Task: estimate the RPBE//rev-vdW-DF2 result for H2O* → OH* + H* on EtCp-precovered Ru(10-15) (1.8 EtCp/nm²) (cell cross-section 1.69 nm^2).
Answer: activation barrier relative to the adsorbed reactant 0.64 eV and Ea of the reverse step, with the products adsorbed apart as the reference 1.46 eV

Task: estimate the optB88-vdW//rev-vdW-DF2 result for the reaction HCHO* → CH2* + O* on Rh(111) precovered with 6.0 Cl per nm² (1.01 nm² cell) (remark: the same calculation in rev-vdW-DF2 missed its lab check on clean surfaces' barriers).
Answer: activation barrier relative to the adsorbed reactant 1.30 eV, Ea of the reverse step, with the products adsorbed apart as the reference 1.11 eV, apparent activation barrier, referenced to the gas-phase reactant 0.58 eV and ΔΔE_TS (covered − clean, each vs. gas phase) 0.61 eV